compound	space group	case	functional	remark	three-axis-averaged transverse orbital Δρ/ρ(0) at Bℓ = 100 T nm (ℓ the mean free path) [%]	three-axis-averaged transverse orbital Δρ/ρ(0) at Bℓ = 1000 T nm (ℓ the mean free path) [%]	three-axis-averaged longitudinal orbital magnetoresistance at Bλ = 100 T·nm [%]	three-axis-averaged longitudinal orbital magnetoresistance at Bλ = 1000 T·nm [%]
Rh6Sn4B	P63/mmc	r2SCAN structure	LAK + Boltzmann transport with a constant mean free path	not checked against measurements	1.1	43	0.41	14
RhScSi	#62	r2SCAN-relaxed structure, b < a < c	r²SCAN + spin-orbit coupling + Boltzmann transport with a constant mean free path	not checked against measurements	0.77	27	0.17	6.2
Au2Ga	#36	r²SCAN geometry, a < c < b setting	r²SCAN + Boltzmann transport with a constant mean free path	not checked against measurements	3.9	97	2.0	34
tetragonal Be12Ti	-	cell and coordinates from the r²SCAN meta-GGA	LAK + Boltzmann transport with a constant mean free path	not checked against measurements	1.4	43	0.98	28
YAu3	Pmmn	r2SCAN structure, axes a < c < b	r²SCAN + spin-orbit coupling + Boltzmann transport with a constant mean free path	not checked against measurements	2.6	65	0.87	13
BaSn	#63	crystal structure from r2SCAN, cell edges c, a, b in order of increasing length	LAK + Boltzmann transport with a constant mean free path	not checked against measurements	2.8	130	0.34	5.9
Lu3Ru	#62	crystal structure from r2SCAN, cell edges c, a, b in order of increasing length	r²SCAN + spin-orbit coupling + Boltzmann transport with a constant mean free path	not checked against measurements	5.0	120	2.0	37
La2C3	I-43d	r2SCAN structure	r²SCAN + spin-orbit coupling + Boltzmann transport with a constant mean free path	not checked against measurements	3.1	82	1.5	22
Ba3Al2Sn2	Immm	r2SCAN structure, axes a < b < c	r²SCAN + spin-orbit coupling + Boltzmann transport with a constant mean free path	not checked against measurements	0.93	44	0.23	6.5
Ta2NiS5	Cmcm	r2SCAN structure, axes a < b < c	r²SCAN + Boltzmann transport with a constant mean free path	not checked against measurements; without dispersion, so weakly bound layers or chains may lie too far apart; its Fermi surface is small, so slight doping could change this greatly; it has a gap, or nearly one, in some functional, so may be no metal	2.7	70	0.88	9.5
Pt3Sc2Si2	#55	crystal structure from r2SCAN, cell edges c, a, b in order of increasing length	PBEsol + Boltzmann transport with a constant mean free path	not checked against measurements	1.2	40	0.23	7.6
B2Hf3Ir5	#127	cell and coordinates from the r²SCAN meta-GGA	HSE06 + Boltzmann transport with a constant mean free path	not checked against measurements	0.92	65	0.50	17
AuCdSr	#62	r2SCAN-relaxed structure, b < a < c	LAK + Boltzmann transport with a constant mean free path	not checked against measurements	2.6	53	1.2	20
hcp Pb	#194	cell and coordinates from the r²SCAN meta-GGA	PBEsol + Boltzmann transport with a constant mean free path	not checked against measurements	1.4	28	0.77	13
LuTl3	#221	cell and coordinates from the r²SCAN meta-GGA	HSE06 + Boltzmann transport with a constant mean free path	not checked against measurements	3.1	56	1.7	30
Mg3Pt	P63/mmc	r2SCAN structure	r²SCAN + spin-orbit coupling + Boltzmann transport with a constant mean free path	not checked against measurements	2.1	56	0.40	8.6
InLi2Pt	#216	cell and coordinates from the r²SCAN meta-GGA	r²SCAN + Boltzmann transport with a constant mean free path	not checked against measurements	0.36	17	0.20	6.9
A15 Mo3Sn	#223	cell and coordinates from the r²SCAN meta-GGA	r²SCAN + Boltzmann transport with a constant mean free path	not checked against measurements	1.9	35	0.30	3.3
CoAs2	Pnnm	r2SCAN structure, axes c < a < b	r²SCAN + Boltzmann transport with a constant mean free path	not checked against measurements	0.29	14	0.19	11
hcp Cd	-	cell and coordinates from the r²SCAN meta-GGA	PBEsol + Boltzmann transport with a constant mean free path	not checked against measurements	1.8	37	0.52	12
BaSi2Zn2	#139	cell and coordinates from the r²SCAN meta-GGA	PBEsol + Boltzmann transport with a constant mean free path	not checked against measurements	3.8	72	2.4	28
B2C2La	#127	cell and coordinates from the r²SCAN meta-GGA	r²SCAN + Boltzmann transport with a constant mean free path	not checked against measurements	0.41	13	0.089	3.3
La3N6V2	#139	cell and coordinates from the r²SCAN meta-GGA	PBEsol + Boltzmann transport with a constant mean free path	not checked against measurements	1.5	39	0.63	9.0
CaCu5-type Cu5La	-	cell and coordinates from the r²SCAN meta-GGA	r²SCAN + Boltzmann transport with a constant mean free path	not checked against measurements	2.4	54	1.1	17